Computed values

With r2SCAN meta-GGA, we obtain for TlLa2FeO6 (P21/c) a mean local plus induced spin moment per Fe atom of 4.91 μ_B.